Computed values

When the reaction MoO2I* → MoOI* + O* on Mo(321) is calculated with r2SCAN+rVV10//rev-vdW-DF2 (remark: the same calculation in rev-vdW-DF2 missed its lab check), the activation barrier from the adsorbed reactant is 0.13 eV.

When MeCpH adsorbed on Al/Sc-terminated Al3Sc(111) (MeCpH: 1-methylcyclopentadiene) is calculated with detailed balance with unit sticking on r2SCAN+rVV10//rev-vdW-DF2 (remark: the same calculation in rev-vdW-DF2 missed its lab check on binding energies), the log10 of the desorption rate constant in s⁻¹ (200 °C) is 4.1, the log10 of the desorption rate constant in s⁻¹ (300 °C) is 6.5 and the log10 of the desorption rate constant in s⁻¹ (400 °C) is 8.2.